{"compound": "wurtzite AlN", "space_group": "P63mc", "system": "Ag on Al's site, with the pure elements as reservoirs", "method": "r2SCAN with HSE06 band edges", "remark": "not converged with the cell's size; not checked against measurements", "midgap formation energy [eV]": 7.39, "favored charge state for the Fermi level at the gap center [e]": -2}
{"compound": "gas-phase dissociation IrCp(CO) → Ir(CO) + Cp", "method": "PBE0-D3(BJ)//ωB97X-D3(BJ)", "remark": "not checked against measurements; a ground state's spin is unsure", "ΔE_diss(0 K) [eV]": 3.21}
{"compound": "a-In-Zn-O (cation ratio In:Zn = 1:3)", "system": "O atom (bonded to 1 In and 3 Zn; 2.77 Å from the defect) at interstitial H (charge +1; as a hydroxyl; nearest metals Zn at 2.5 Å, Zn at 2.5 Å, Zn at 2.6 Å, Zn at 2.6 Å and Zn at 2.6 Å)", "method": "HSE06 on r2SCAN geometries", "remark": "such values missed their lab check; a learned potential made the glass; includes a lasting rearrangement of the glass; the sign means little, as η is near 1", "NQCC C_Q for ¹⁷O [MHz]": -1.94}
{"compound": "amorphous In-Ga-Zn oxide (In:Ga:Zn = 1:1:4)", "system": "O atom (bonded to 1 Ga and 3 Zn; 3.78 Å from the defect) at interstitial H (charge -1; as a hydroxyl; nearest metals Zn at 2.5 Å, Zn at 2.5 Å, Zn at 2.5 Å, Zn at 2.6 Å and Zn at 3.1 Å)", "method": "HSE06 on r2SCAN geometries", "remark": "such values missed their lab check; a learned potential made the glass; metals trap two of the electrons, and in HSE06 such forms are almost never as stable as charge +1", "NQCC C_Q for ¹⁷O [MHz]": 2.44}
{"compound": "gaseous CF3OCF3", "system": "name: bis(trifluoromethyl) ether", "method": "binary-encounter-Bethe (BEB) theory on Hartree-Fock orbitals with an ωB97M-V threshold", "total electron-impact ionization cross section at the peak [Å²]": 9.14}
{"compound": "gaseous Hf(OtBu)4", "system": "name: tetrakis(tert-butoxo)hafnium", "method": "ωB97X-D3(BJ)", "shortest distance from the central hafnium atom to a ligand oxygen atom [Å]": 1.928, "longest Hf(center)–O(ligand) distance [Å]": 1.944, "smallest ∠(O–Hf–O) [degrees]": 108, "maximum O-Hf-O angle [degrees]": 110}
{"compound": "TaC", "space_group": "Fm-3m, No. 225", "system": "V_C–Cl complex, Cl next to 6 Ta and 12 C", "method": "PBEsol on rescaled r2SCAN geometries", "remark": "not checked against measurements; the small cell strains the interstitial, raising its energy", "interstitial Cl–vacancy binding energy without zero-point correction (positive = attractive) [eV]": 5.53, "vacancy trap binding energy for the chlorine interstitial (attraction positive, r2SCAN ZPVE included) [eV]": 5.53}
{"compound": "AuAl", "space_group": "P21/m", "system": "Au on Al's site, site of multiplicity 2 and symmetry m, lowest such form found, cell with β = 92°", "method": "r2SCAN + dilute-defect thermodynamics", "remark": "not checked against measurements", "effective formation energy at 300 °C in the stoichiometric crystal [eV]": 1.09, "Arrhenius formation energy at 300 °C in Al-rich material (0.2 at.% excess Al) [eV]": 1.94, "Arrhenius formation energy at 300 °C in Au-rich material (0.2 at.% excess Au) [eV]": -0.03}
{"compound": "surface reaction CH2CO_ads → CHCO_ads + H_ads on single-crystal Ir(111)", "method": "rev-vdW-DF2", "remark": "not checked against measurements", "ΔE of reaction with adsorbates at infinite separation [eV]": -0.23}
{"compound": "zinc-blende GaAs", "system": "H at an interstitial site (H_{i}), in its lowest form at each charge", "method": "r2SCAN", "relaxation volume of the defect with charge -1, electron chemical potential at the VBM [Å³]": 3.0, "relaxation volume in charge state -1 with the Fermi level at the conduction band minimum [Å³]": -14.7, "gradient of formation energy against tensile biaxial strain, (001) plane, charge -1, p-type limit (EF at VBM) [meV/%]": -16, "strain sensitivity of the defect formation energy under [110] uniaxial tensile stress, signed minimum over orientations (q = -1, Fermi level at VBM) [meV/%]": -12, "max. dE_f/dε over orientations (uniaxial stress ∥ [110], tensile ε > 0, q = -1, EF = E_VBM) [meV/%]": -4}
{"compound": "P42/nmc tetragonal ZrO2, Y on 6.25% of cation sites, compensating O vacancies on 1.56% of O sites", "system": "clamped to the polar phase's (111) plane at +3% biaxial strain, in its own lowest orientation, one quasi-random Zr30Y2O63 cell", "method": "LDA", "remark": "the same calculation in r2SCAN+rVV10 missed its lab check; the tetragonal cell is distorted, and is tetragonal only on average", "total energy minus that of the monoclinic film [meV per formula unit]": 8.7}
{"compound": "the aqueous cleavage of the Si-N bond of Si(NH2)3-N(SiH3)2 (a cluster model of silicon nitride) by HF with H3O⁺", "system": "3 further explicit waters, etchant at 1 mol/L, its parts already together, associative path", "method": "ωB97M-V/SMD//B3LYP-D4", "remark": "this method missed its lab check; the change with temperature is unreliable; probably overstates the barrier, as another protonated group would leave first; ωB97M-V's Si-N barriers are far below those from measured etch rates", "Gibbs free energy barrier at 80 °C (largest rise from the reactants or any preceding minimum) [kJ/mol]": 85.8, "log10(k_Eyring/s⁻¹) per bond at 80 °C with 1 mol/L pre-associated etchant": 0.2}
{"compound": "H-terminated Si(001)-(2×1) under −1.5% in-plane strain", "system": "reaction Ge (second layer) + Si (top layer) → Ge (top layer) + Si (second layer) (direct exchange between the top two layers; the two bonded atoms swap places directly, with no adatom or vacancy to help), 2.29 nm² cell", "method": "transition-state theory on RPBE//r2SCAN+rVV10", "remark": "not checked against measurements; a spin crossing wasn't calculated; a structure isn't fully relaxed; its electronic state is in doubt", "decadic logarithm of the kinetic constant for passing over the barrier, k in s⁻¹, at 400 °C": -9.4, "decadic logarithm of the kinetic constant for passing over the barrier, k in s⁻¹, at 600 °C": -4.0, "decadic logarithm of the kinetic constant for passing over the barrier, k in s⁻¹, at 800 °C": -0.6, "decadic logarithm of the kinetic constant for passing over the barrier, k in s⁻¹, at 1000 °C": 1.7}
{"compound": "the aqueous half-reaction [Fe(CN)2(H2O)4]⁺ + e⁻ ⇌ [Fe(CN)2(H2O)4]", "system": "ligand, in any protonation state: cyanide", "method": "r2SCAN-D4/SMD//B3LYP-D4 with 12 explicit outer waters", "remark": "the method's mean absolute error on like measurements is 0.30 V", "standard reduction potential on the SHE scale [V]": 0.45}
{"compound": "zinc blende AlN with Zn on 16.7% of the cation sites and Ti on 16.7% of the cation sites", "system": "stress-free, one quasi-random Al32Zn8Ti8N48 cell", "method": "r2SCAN+rVV10", "volume/cation [Å³]": 21.81}
{"compound": "bare W(110)", "system": "pentakis(dimethylamido)tantalum adsorbed on a full inhibitor layer of butanethiol (bound by BuSH → C4H9* + S* + ½ H2; 2.7 per nm²), 1.48 nm² cell", "method": "transition-state theory on rev-vdW-DF2//r2SCAN+rVV10", "remark": "not checked against measurements; with estimated vibrations", "Arrhenius parameter Ea of molecular desorption at 250 °C [eV]": 0.71, "log10 of the molecular desorption rate constant in s⁻¹ at 150 °C": 11.2, "log10 of the molecular desorption rate constant in s⁻¹ at 250 °C": 12.8}
{"compound": "interstitial H in a non-crystalline In-Ga-Zn mixed oxide (In:Ga:Zn = 1:3:6 by moles of metal)", "system": "154-atom sample no. 8", "method": "HSE06 + transition-state theory with r2SCAN prefactors", "remark": "a learned potential made the glass; the activation energy is too high, to judge by measurements", "activation energy of the defect diffusion coefficient, charge +1, 100–400 °C [eV]": 1.22, "Arrhenius pre-exponential of the diffusivity as log10(D0 in cm²/s), q = +1, T = 100–400 °C": -1.0}
{"compound": "splitting of RuCl(CO)* into RuCl* and CO* on the RuAl(100) surface with aluminum as the outermost layer", "method": "r2SCAN+rVV10//rev-vdW-DF2", "remark": "this method puts whole depositions too far uphill", "ΔE of reaction with adsorbates at infinite separation [eV]": 1.44}
{"compound": "amorphous TiO2 surface bearing 4.1 OH groups per nm²", "system": "reaction Ru(C6H6)(chd) → Ru(C6H6)* + chd (Ru(C6H6)(chd) = (benzene)(1,3-cyclohexadiene)ruthenium), 1.46 nm² cell", "method": "rev-vdW-DF2//r2SCAN+rVV10", "remark": "r2SCAN+rVV10 missed its lab check on barriers; a higher saddle may lie on the way; a lower path may exist; its electronic state is in doubt; one patch of a glass that a learned potential made", "Ea from the adsorbed state [eV]": 1.12, "apparent barrier (transition state vs. separated reactants) [eV]": 0.16}
{"compound": "reaction Ru(Me-amd)2* + O* → Ru(Me-amd)* + CH3NC(CH3)(O)NCH3* on Ru(0001)", "system": "Me-amd: N,N'-dimethylacetamidinate", "method": "harmonic transition-state theory on optB88-vdW//rev-vdW-DF2", "remark": "the same calculation in rev-vdW-DF2 missed its lab check on barriers; the saddle is only one stage's, and another may be higher; the barrier may be too low, as DFT didn't follow the whole path; DFT didn't follow the whole path", "log10 of the forward rate constant in s⁻¹ at 200 °C, per site at unit coverages": -9.6, "log10 of the forward rate constant in s⁻¹ at 300 °C, per site at unit coverages": -5.4, "log10 of the forward rate constant in s⁻¹ at 400 °C, per site at unit coverages": -2.4, "log10 of the reverse reaction rate per site in s⁻¹ at unit coverages and 300 °C": 5.6}
{"compound": "gas-phase fragmentation [Ru(NH2)2]⁺ → [Ru(NH2)]⁺ + NH2", "method": "ωB97M-V//ωB97X-D3(BJ)", "remark": "not checked against measurements", "energy change on dissociation at 0 K [eV]": 3.07}
{"compound": "monoclinic ZrO2", "system": "Y-on-Zr substitution (Y_{Zr})", "method": "r2SCAN with HSE06 band edges", "remark": "a further charge may be stable; this method missed its lab check", "sole stable charge state [e]": -1}
{"compound": "T-phase (P4mm) PbTiO3 (001) layer between two grounded V (001) contacts", "system": "17 cation planes thick, ending in PbO, bcc V strained to fit the film, abrupt single-domain model", "method": "PBEsol with a finer k-mesh on r2SCAN+rVV10 geometries", "remark": "the same calculation in HSE06 missed its lab check; the electrode is strained by up to 7.9%; carriers spilled into the film in r2SCAN+rVV10, so barriers and fields reflect a pinned band edge, not the interface", "electron barrier height for polarization directed away from the interface [eV]": 0.06, "EC − EF at the interface that the polarisation points towards [eV]": 0.10, "Φp (P pointing away from the interface) [eV]": 1.66, "hole barrier Φh at the interface with positive bound polarization charge [eV]": 1.62}
{"compound": "cubic diamond (C)", "system": "substitutional Be (Be_{C}), in its lowest form at each charge", "method": "r2SCAN", "P_min (q = -1, EF at VBM), lowest principal value of the elastic dipole tensor Pij (P > 0 for expansion) [eV]": 6.6, "elastic dipole P_mid (intermediate eigenvalue, positive for outward expansion of the crystal), charge -1, EF = VBM [eV]": 14.1, "largest principal value of the elastic dipole tensor in charge state -1 with the Fermi level at the VBM (positive for lattice expansion) [eV]": 14.1}
{"compound": "c-BN", "system": "H at an interstitial site (H_{i}), charge -1", "method": "PBEsol", "hydrogen–nitrogen separation for the 4th to 6th closest neighbouring nitrogen atoms [Å]": 1.87, "H–N stretching force constant for the 4th to 6th nearest N atoms [eV/Å²]": 5.9}
{"compound": "reaction CF3CHO(g) → CF3CO(g) + H(g)", "system": "parent molecule: trifluoroacetaldehyde", "method": "r2SCAN-D4//ωB97X-D3(BJ)", "remark": "not checked against measurements", "ΔE_diss(0 K) [eV]": 3.74}
{"compound": "WF6 + AlI3 → WF5I + AlFI2 (gas-phase ligand exchange)", "method": "transition-state theory with Eckart tunneling on PBE0-D3(BJ)//ωB97X-D3(BJ) (ωB97X-V for some structures)", "remark": "not checked against measurements; part of the path wasn't followed, so the barrier may be higher", "log₁₀[k∞(100 °C)/(cm³ molec⁻¹ s⁻¹)]": -18.2, "log₁₀[k∞(200 °C)/(cm³ molec⁻¹ s⁻¹)]": -17.4, "log₁₀[k∞(300 °C)/(cm³ molec⁻¹ s⁻¹)]": -16.9, "log₁₀[k∞(400 °C)/(cm³ molec⁻¹ s⁻¹)]": -16.5}
{"compound": "low-density a-InGaZnO4 (ρ = 5.53 g/cm³)", "system": "O atom (bonded to 1 In and 2 Ga; 2.97 Å from the defect) at an O vacancy holding one H (charge +1; as H on metal; the missing O was bonded to 1 In and 2 Ga; nearest metals Ga at 1.7 Å, In at 2.2 Å, Ga at 2.5 Å, Zn at 3.0 Å and Ga at 3.5 Å)", "method": "HSE06 on r2SCAN geometries", "remark": "such values missed their lab check; a learned potential made the glass", "NQCC C_Q for ¹⁷O [MHz]": 3.93}
{"compound": "the reaction CH3CCHC(CH2)O* → CH3CCHCCH2* + O* on Ni/Si-terminated NiSi(111)", "method": "rev-vdW-DF2", "remark": "not checked against measurements", "ΔE of reaction with adsorbates at infinite separation [eV]": -1.31}
{"compound": "the gas-phase ligand exchange Hf(CH3O)4 + Si2H6 → HfH(CH3O)3 + CH3OSiH2SiH3", "method": "PBE0-D3(BJ)//ωB97X-D3(BJ)", "remark": "not checked against measurements", "ΔHr(T = 298 K) [kJ/mol]": 82.7}
{"compound": "electron-impact ion-pair formation from gas-phase SiH(NH2) yielding SiH⁺ and NH2⁻", "method": "CCSD(T)//ωB97X-D3(BJ)", "remark": "not checked against measurements", "thermodynamic threshold energy at 0 K [eV]": 11.69}
{"compound": "slab of GaN with Si3N4-covered polar faces", "system": "N atom (bonded to 1 H at 1.01 Å and 2 Si at 1.71 to 1.73 Å; 4.8 Å into the amorphous Si3N4 from the interface at the N face (000-1) of GaN) in a stack", "method": "HSE06 ΔSCF", "remark": "atoms' shifts narrowly missed their lab check; one small model of the interface; includes this model's interface dipole", "core-level shift (CLS) of N 1s from its mean binding energy at interior sites of the GaN [eV]": 0.84}